DFT results

Q: What does MACE-MPA-0 (machine-learned potential) give for rhombohedral germanium(II) telluride (ε_[1-100] = -0.5%, uniaxial)?
A: The lowest zone-centre optic mode frequency (negative when imaginary) is 108.8 1/cm.